Computed values

alpha-quartz SiO2 [P3221], As on Si's site next to C on O's site, charge 0, C1 symmetry; r2SCAN; d(C–O) at the defect 1.360 Å; net spin magnetic moment 1 Bohr magnetons
adsorbate-free (111) surface of CoSi₂ with Si/Co/Si as its top three atomic layers, C atom (bonded to O and Mo; one of 5 alike) of intact adsorbed Mo(CO)6, θ = 0.91 nm⁻²; r2SCAN+rVV10 (remark: at best metastable, as a reacted form is lower); length of the C–O bond 1.15 Å; length of the C–Mo bond 2.08 Å; z − z(top heavy atom of the adsorbate-free surface) 2.5 Å
clean (110) surface of molybdenum, C atom (in C4O4W; bonded to O and W) of the adsorbed product of the step W(CO)5* → W(CO)4* + CO* (earlier: W(CO)6 dissociates at its bond to CO), θ = 0.89 nm⁻²; r2SCAN+rVV10 (remark: the product may have lower forms); length of the C–O bond 1.14 Å; length of the C–W bond 2.05 Å; z − z(top heavy atom of the adsorbate-free surface) 3.9 Å
β-Si3N4(0001) with 6.0 NH2 and 6.0 NH per nm², C atom (bonded to O and 2 C, and to N of the surface) of intact adsorbed hexafluoroacetylacetone (enol), coverage 0.67 per nm²; r2SCAN+rVV10 (remark: at best metastable, as a reacted form is lower); length of the C–O bond 1.37 Å; min. C-C bond distance 1.49 Å; maximum bond distance r_max(C–C) 1.55 Å; C(adsorbate)-N(surface) bond distance 1.55 Å; z − z(top heavy atom of the adsorbate-free surface) 1.4 Å
clean (0001) surface of cobalt, C atom (in C5MoO5; bonded to O and Mo, and to 3 Co of the surface; one of 2 alike) of reacted Mo(CO)6 (split into C5MoO5 (on Co) and CO (on Co)), θ = 1.19 nm⁻²; r2SCAN+rVV10 (remark: other products may be lower); length of the C–O bond 1.23 Å; length of the C–Mo bond 2.44 Å; d_min(C_ads–Co_surf) 1.87 Å; C-Co bond length to surface (max) 2.11 Å; z − z(top heavy atom of the adsorbate-free surface) 1.5 Å
clean (0001) surface of ruthenium, C atom (bonded to O and Ru, and to 3 Ru of the surface; one of 3 alike) of intact adsorbed tricarbonyl(1,3-cyclohexadiene)ruthenium, θ = 0.99 nm⁻²; r2SCAN+rVV10 (remark: at best metastable, as a reacted form is lower); length of the C–O bond 1.25 Å; length of the C–Ru bond 1.99 Å; d_min(C_ads–Ru_surf) 2.13 Å; C-Ru bond length to surface (max) 2.31 Å; z − z(top heavy atom of the adsorbate-free surface) 1.6 Å
gaseous bis(1-dimethylamino-2-methyl-2-propoxo)tin (Sn(dmamp)2), C atom (bonded to O and 3 C; one of 2 alike), isolated gas-phase molecule; r2SCAN+rVV10; length of the C–O bond 1.40 Å; min. C-C bond distance 1.53 Å; maximum bond distance r_max(C–C) 1.54 Å
Ir(111)-(2×2) with 0.25 ML of O in fcc sites, C atom (bonded to O and Co; one of 6 alike) of intact adsorbed dicobalt hexacarbonyl tert-butylacetylene, θ = 0.98 nm⁻²; r2SCAN+rVV10 (remark: at best metastable, as a reacted form is lower); length of the C–O bond 1.14 Å; length of the C–Co bond 1.77 Å; z − z(top heavy atom of the adsorbate-free surface) 2.1 Å
bare, unpassivated NiSi(010) (space group No. 62, Pnma setting, b shortest), C atom (bonded to O and Co, and to Ni of the surface) of intact adsorbed CoCp(CO)2, θ = 0.89 nm⁻²; r2SCAN+rVV10 (remark: the thin slab distorts; the surface is metastable, as it has a lower form; partly dissociated, with a bond stretched by over 18%; a bond of the surface opens); length of the C–O bond 1.16 Å; length of the C–Co bond 1.91 Å; C(adsorbate)-Ni(surface) bond distance 1.90 Å; z − z(top heavy atom of the adsorbate-free surface) 1.9 Å
gaseous tris(acetylacetonato)aluminium (Al(acac)3), C atom (bonded to O and 2 C; one of 6 alike), isolated molecule; r2SCAN+rVV10; length of the C–O bond 1.27 Å; min. C-C bond distance 1.40 Å; maximum bond distance r_max(C–C) 1.50 Å
bare NiAl(110) surface, C atom (in C5O5W; bonded to O and W, and to Ni of the surface) of reacted W(CO)6 (split into C5O5W (on Al and Ni) and CO (on Ni)), θ = 1.08 nm⁻²; r2SCAN+rVV10 (remark: other products may be lower); length of the C–O bond 1.23 Å; length of the C–W bond 2.07 Å; C(adsorbate)-Ni(surface) bond distance 1.94 Å; z − z(top heavy atom of the adsorbate-free surface) 1.8 Å
unpassivated silicon (100) in the p(2×2) tilted-dimer structure, C atom (bonded to O and Co; one of 2 alike) of intact adsorbed Co(CO)3(NO), θ = 0.85 nm⁻²; r2SCAN+rVV10; length of the C–O bond 1.15 Å; length of the C–Co bond 1.75 Å; z − z(top heavy atom of the adsorbate-free surface) 2.2 Å
amorphous HfO2 with 6.7 OH per nm², C atom (bonded to O and 2 C, and to O of the surface) of intact adsorbed hexafluoroacetylacetone (enol), coverage 0.84 per nm²; r2SCAN+rVV10 (remark: one small patch, and a learned potential made the glass; at best metastable, as a reacted form is lower; a bond of the surface opens); length of the C–O bond 1.43 Å; min. C-C bond distance 1.49 Å; maximum bond distance r_max(C–C) 1.54 Å; C(adsorbate)-O(surface) bond distance 1.39 Å; z − z(top heavy atom of the adsorbate-free surface) -0.6 Å
clean, distorted cubic TaN(100) surface, C atom (bonded to O and 2 C) of intact adsorbed acetylacetone (enol), θ = 0.65 nm⁻²; r2SCAN+rVV10 (remark: the thin slab distorts; the surface is metastable, as it has a lower form; at best metastable, as a reacted form is lower); length of the C–O bond 1.35 Å; min. C-C bond distance 1.38 Å; maximum bond distance r_max(C–C) 1.50 Å; z − z(top heavy atom of the adsorbate-free surface) 1.8 Å
hydroxylated monoclinic ZrO2(-111), with 4.5 bridging OH per nm², C atom (in C5H7O2; bonded to O and 2 C; one of 2 alike) of reacted acetylacetone (enol) (split into C5H7O2 (on Zr) and H (on O)), coverage 0.75 per nm²; r2SCAN+rVV10 (remark: other products may be lower); length of the C–O bond 1.27 Å; min. C-C bond distance 1.40 Å; maximum bond distance r_max(C–C) 1.50 Å; z − z(top heavy atom of the adsorbate-free surface) 2.0 Å
bare α-Al2O3(0001), C atom (bonded to 2 O and C, and to O of the surface) of intact adsorbed CF3COOH, coverage 0.73 per nm²; r2SCAN+rVV10 (remark: at best metastable, as a reacted form is lower; a bond of the surface opens); length of the C–O bond 1.35 Å; carbon–carbon bond length 1.56 Å; C(adsorbate)-O(surface) bond distance 1.53 Å; z − z(top heavy atom of the adsorbate-free surface) 1.7 Å